{"formula": "RbKPdBr₄", "sg": "#47", "xc": "HSE06", "remark": "without LO-TO splitting", "highest zone-center phonon [cm-1]": 251}
{"formula": "ordered Sr₃Si₀.₅Ge₀.₅O", "sg": "#44", "case": "at p = 2 GPa", "xc": "r2SCAN", "remark": "without LO-TO splitting", "highest zone-center phonon [cm-1]": 372}